Simulation summary

Compound, System, Method, Remark, Weight of the assigned motion in the band [%]
OH-terminated α-cristobalite SiO₂(101) with 4.9 single Si-OH groups per nm², "band of the bend of OH bonded to Mg and Si (mixed with the motion of the slab's own bonds; one mode per cell) at the reacting site after the step Mg-O-H* + Hf(NMe2)4 → Mg-O-Hf(NMe2)3* + HNMe2 (earlier: MgCp2 binds at O-H and loses Cp as CpH, then H2O replaces the grafted group's Cp with OH, releasing CpH), 1.6 nm² per periodic cell", r2SCAN+rVV10, the product may have lower forms, 75